Task: estimate the DFT (PBEsol) result for GeSc2SeTe3 (Imm2, #44) (ε_biax = -2.25% in the (100) plane, all other strains zero).
Answer: mean distance to the nearest neighbour 2.753 Å, shortest distance from Sc to its first shell of neighbours 2.663 Å and longest distance from Sc to its first shell of neighbours 2.931 Å

Task: estimate the DFT (PBE) result for Zr3CN2 (C2/m) (+1.8% shear strain between [001] and [010]).
Answer: mean distance to the nearest neighbour 2.295 Å, shortest distance from Zr to its first shell of neighbours 2.285 Å and longest distance from Zr to its first shell of neighbours 2.363 Å

Q: What does r2SCAN meta-GGA give for Cu2PbGeS4 (I-4) (+2.4% biaxial strain in the (001) plane, other dimensions held)?
A: The mean distance to the nearest neighbour is 2.383 Å, the shortest distance from Cu to its first shell of neighbours is 2.356 Å and the longest distance from Cu to its first shell of neighbours is 2.430 Å.

Task: estimate the DFT (PBE) result for Ge3C (P3m1, #156) (ε_biax = +1.6% in the (0001) plane, all other strains zero).
Answer: mean distance to the nearest neighbour 2.163 Å, shortest distance from Ge to its first shell of neighbours 2.027 Å and longest distance from Ge to its first shell of neighbours 2.500 Å

Q: What does DFT (PBE) give for GeSiO4 (P21, #4) ((100) plane strained biaxially by -2.4%) (remark: doubtful)?
A: The mean distance to the nearest neighbour is 1.685 Å, the shortest distance from Ge to its first shell of neighbours is 1.768 Å and the longest distance from Ge to its first shell of neighbours is 1.781 Å.

Task: estimate the DFT (PBEsol) result for HfPbO2S (P4/mmm, #123) (using the BaHfO2S cell parameters).
Answer: mean distance to the nearest neighbour 2.364 Å and mean distance from the Pb site to its 12 nearest neighbours 3.180 Å

Q: What does r2SCAN meta-GGA give for ZrGeO4 (R-3m) (+2.4% shear strain between [1-100] and [0001])?
A: The mean distance to the nearest neighbour is 1.787 Å, the shortest distance from O to its first shell of neighbours is 1.726 Å and the longest distance from O to its first shell of neighbours is 1.954 Å.

Task: estimate the DFT (PBE) result for rock-salt PbSe (Fm-3m) (+1.6% biaxial strain in the (001) plane, other dimensions held).
Answer: mean distance to the nearest neighbour 3.106 Å, shortest distance from Se to its first shell of neighbours 3.106 Å and longest distance from Se to its first shell of neighbours 3.156 Å

Task: estimate the PBE+D3(BJ) result for ReMo2WS8 (P3m1, #156) (+3% shear, axes [1-100] and [11-20]).
Answer: mean distance to the nearest neighbour 2.390 Å, shortest distance from S to its first shell of neighbours 2.385 Å and longest distance from S to its first shell of neighbours 2.419 Å

Q: What does r2SCAN meta-GGA give for La4Rh3 (I-43d) (+1.5% biaxial strain in the (110) plane, other dimensions held)?
A: The mean distance to the nearest neighbour is 2.847 Å, the shortest distance from La to its first shell of neighbours is 2.843 Å and the longest distance from La to its first shell of neighbours is 2.868 Å.

Q: What does DFT (PBEsol) give for wurtzite AlN (P63mc) (+2% uniaxial strain along [0001], other dimensions held)?
A: The mean distance to the nearest neighbour is 1.902 Å, the shortest distance from N to its first shell of neighbours is 1.902 Å and the longest distance from N to its first shell of neighbours is 1.925 Å.

Q: What does DFT (PBEsol) give for NiCu (P-6m2, #187) (using the PdNi cell parameters)?
A: The mean distance to the nearest neighbour is 2.590 Å and the mean distance from the Cu site to its 12 nearest neighbours is 2.623 Å.